DFT results

| Formula | System | Method | Effective coordination number (ECN) of Sn | Mean bond length of tin atoms [Å] | Effective coordination number (ECN) of Zr | Mean bond length of zirconium atoms [Å] | Effective coordination number (ECN) of O | Mean bond length of oxygen atoms [Å] |
|---|---|---|---|---|---|---|---|---|
| polar orthorhombic (Pca21) ZrO2 with Sn on 6.25% of the cation sites | (111) film at 0% biaxial strain, one quasi-random Zr30Sn2O64 cell | r2SCAN+rVV10 | 6.4 | 2.113 | 6.7 | 2.145 | 3.4 | 2.142 |